Simulation summary

1. Hf2ZrTaS8 (C2/m, no. 12), neutral S vacancy (V_S) (next to 2 Hf and 1 Zr), periodic cell with 36 atoms: r2SCAN+D3(BJ)-ATM near-Fermi-level density of states (DOS, window half-width ≈ 0.4 eV) 0.372 states/eV per atom
2. Pd2NiSe4 (Imma, no. 74), neutral antisite Ni on the Se sublattice (Ni_Se) (next to 2 Ni and 2 Pd), periodic cell with 28 atoms: r2SCAN+rVV10 near-Fermi-level density of states (DOS, window half-width ≈ 0.4 eV) 0.507 states/eV per atom
3. FeSb2Se4 (P-1, no. 2), P on the Se site (P_Se) (site 2 of 4), 1-in-16 replacement: PBEsol (remark: not the ground state; doubtful) near-Fermi-level density of states (DOS, window half-width ≈ 0.4 eV) 0.612 states/eV per atom, spin polarization around the Fermi energy -11.57 %, total spin moment ms of the cell 2.554 μB, max. atomic spin moment ms 2.592 μB
4. Zr3Pd3NiAs4 (Pm), neutral Pd vacancy (next to 4 As), 33-atom cell: PBEsol near-Fermi-level density of states (DOS, window half-width ≈ 0.4 eV) 0.331 states/eV per atom
5. LaIrRhSb2 (P4/nmm, no. 129), neutral antisite Sb on the Rh sublattice (Sb_Rh), periodic cell with 30 atoms: SG4 near-Fermi-level density of states (DOS, window half-width ≈ 0.4 eV) 0.500 states/eV per atom
6. Ta2W3MoN6 (Cm, no. 8), neutral N vacancy (V_N) (next to 1 Ta and 5 W), periodic cell with 36 atoms: HSE06 near-Fermi-level density of states (DOS, window half-width ≈ 0.4 eV) 0.302 states/eV per atom
7. Pt4MgGa5 (Cm, no. 8): r²SCAN near-Fermi-level density of states (DOS, window half-width ≈ 0.4 eV) 0.245 states/eV per atom, Pt2Mg3–Pt2Ga3 mixing energy (P-3m1 endmembers as reference) -44.47 meV/atom
8. Mn3CuAl4 (P4/mmm): r²SCAN near-Fermi-level density of states (DOS, window half-width ≈ 0.4 eV) 0.427 states/eV per atom, spin polarization around the Fermi energy -22.32 %, max. atomic spin moment ms 2.991 μB
9. AuAsTe (Pnma, no. 62), neutral As interstitial (As_i), periodic cell with 24 atoms: SOGGA near-Fermi-level density of states (DOS, window half-width ≈ 0.4 eV) 0.325 states/eV per atom
10. MoIr4Cu3Al4 (C2): SOGGA near-Fermi-level density of states (DOS, window half-width ≈ 0.4 eV) 0.492 states/eV per atom
11. TiIrPt2 (P4/mmm, no. 123): r2SCAN-L near-Fermi-level density of states (DOS, window half-width ≈ 0.4 eV) 0.527 states/eV per atom
12. Mo2Ru3Co3 (Amm2, no. 38), neutral Mo vacancy (V_Mo) (site 1 of 2), periodic cell with 32 atoms: HSE06 near-Fermi-level density of states (DOS, window half-width ≈ 0.4 eV) 0.622 states/eV per atom
13. La8P3NS3 (R-3m, no. 166), Se on the P site (Se_P), 1-in-6 replacement: HSE12 near-Fermi-level density of states (DOS, window half-width ≈ 0.4 eV) 0.495 states/eV per atom
14. MoAl5 (P6_322, no. 182), Sb on the Mo site (Sb_Mo), 1-in-8 replacement: PBEsol near-Fermi-level density of states (DOS, window half-width ≈ 0.4 eV) 0.325 states/eV per atom
15. Ti2NbSn (P4/mmm, no. 123): r²SCAN near-Fermi-level density of states (DOS, window half-width ≈ 0.4 eV) 0.833 states/eV per atom
16. HfZrMoN3 (P6_3mc, no. 186), neutral antisite Zr on the Mo sublattice (Zr_Mo), periodic cell with 48 atoms: HSE12s near-Fermi-level density of states (DOS, window half-width ≈ 0.4 eV) 0.363 states/eV per atom